Compound, Symmetry, System, Method, Remark, Result
AgO, P42/mmc, "(101) surface, 5.6 Å film", r2SCAN+D3(BJ), doubtful: it includes the strain energy of another functional's geometry, surface energy 0.68 J/m²
Ge₂SSe, Pmn2₁, "S-site Cl, x_Cl = 25%", rev-vdW-DF2, -, lattice constant a 3.778 Å; lattice constant b 10.87 Å; lattice constant c 4.333 Å; mean distance from the doped site to its 3 nearest neighbours 2.824 Å; change in volume per atom 0.289 %
TaWSe4, P-6m2, "Sb substituting for Se (next to 3 W), under +0.5% of biaxial strain in the (0001) plane, 1 in 16", GGA-PBE, doubtful: it includes the strain energy of another functional's geometry, substitution energy 2.24 eV
GeSi₅N₈, Pm, "neutral vacant N site (site 8 of 8), 28 atoms/cell", LDA, -, theoretical gap between filled and empty levels 0.000 eV
TaNbMo2S8, -, sheet, r²SCAN, -, density of states within about 0.4 eV of the Fermi level 0.410 states/eV per atom
Cd₂SSe, P3m1, "Se-site Te (site 1 of 3), substituted fraction x = 1/9", HSE06@PBE, -, theoretical widest gap near the Fermi level 1.192 eV; theoretical gap between filled and empty levels 1.192 eV
AlGaIn₂N₄, I4̄, "neutral interstitial N, pure-element reservoirs, 32-atom supercell", PET-OMat-S (machine-learned potential), -, defect formation energy 3.75 eV
rhombohedral TiBaO₃, -, "neutral vacant Ba site, +1.2% biaxial strain in the (0001) plane, 35-atom supercell", GGA-PBE, -, net spin moment of the cell 1.938 μB; largest spin moment on one atom 0.116 μB